DFT results

low-density amorphous InGaZnO4 (4.75 g/cm³), O atom (bonded to 1 In, 1 Ga and 1 Zn; 3.22 Å from the defect) at an O vacancy holding two H (charge +2; as one H on metal and a hydroxyl; the missing O was bonded to 2 In and 1 Zn; nearest metals In at 2.0 Å, Zn at 2.5 Å, Zn at 2.8 Å, Zn at 3.7 Å and Ga at 4.0 Å) by r2SCAN (remark: not checked against measurements; a learned potential made the glass; includes a lasting rearrangement of the glass; without the cell's charged background, about 0.2 eV higher per unit of positive charge; with the core hole its sign may differ) → O 1s binding energy shift in the initial-state approximation, relative to the O mean in the pristine film 0.41 eV, initial-state ΔBE(O 1s) vs. the same atom without the defect 0.26 eV